First-principles data

## HfSb2 (hafnium diantimonide) in No. 140, (101) slab, slab thickness = 4.5 Å
PBEsol results
density of states N(E) averaged over approximately EF ± 0.2 eV: 0.703 states/eV per atom

## Te (tellurium) in No. 221
MVS results
density of states N(E) averaged over approximately EF ± 0.2 eV: 0.537 states/eV per atom
average electron speed at the Fermi level: 16.02 10⁵ m/s

## GaRhY(010) in No. 62, slab thickness = 6.4 Å
SG4 results
density of states N(E) averaged over approximately EF ± 0.2 eV: 0.562 states/eV per atom

## GeNi2SiTi2(010) in No. 26, slab thickness = 14.0 Å
HISS results
density of states N(E) averaged over approximately EF ± 0.2 eV: 0.317 states/eV per atom